DFT results

[r²SCAN with half a core hole] a-InGaZnO4 at a low density of 4.75 g/cm³, O atom (of a hydroxyl; neighbours Ga at 1.96 Å (which has 4 O), In at 2.20 Å (6 O), In at 2.49 Å (6 O); H at 0.982 Å; 0.98 Å from the defect) at interstitial H (charge +1; as a hydroxyl; nearest metals Zn at 2.4 Å, Ga at 2.5 Å, Ga at 2.6 Å, In at 2.8 Å and In at 3.0 Å), spectrum broadened by 1 eV, photon energies calibrated using the experimental ZnO peak (remark: not checked against measurements; a learned potential made the glass; includes a lasting rearrangement of the glass): O K-edge peak absorption cross section (single peak) = 1.39 Mb